Calculated properties

DFT-PBE predicts that Ni2BaGeAs (#12) (+2% uniaxial strain parallel to [010]) has a density of states within about 0.2 eV of the Fermi level of 0.647 states/eV per atom. TPSS gives GeBi2Se2Te2 (R-3m) a density of states within about 0.2 eV of the Fermi level of 0.417 states/eV per atom.